DFT results

Ge2Si2VW (#38) | r2SCAN meta-GGA | ρ_calc: 8.683 g cm⁻³ | mean nearest-neighbor separation: 2.607 angstrom | a-axis length: 4.573 angstrom | b: 4.580 angstrom | cell parameter along the c axis: 7.965 angstrom | average V-site bond length (10 nearest neighbors): 2.640 angstrom
Mo4NbRu (#35) | vdW-DF-cx | net magnetization: 0.1 μ_B/atom
SrZnSi2N4 (I-4) | DFT (PBEsol) | elastic constant C13: 125.6 GPa | elastic constant C33: 144.6 GPa | elastic constant C44: 90.26 GPa | VRH Poisson's ratio: 0.307 | longitudinal wave velocity of the polycrystalline aggregate: 7.100 km s⁻¹ | transverse wave speed c_T in a polycrystalline solid: 3.744 km s⁻¹
KLiPRb (#186) | HSE06 hybrid DFT | atomic volume: 31 Å³ per atom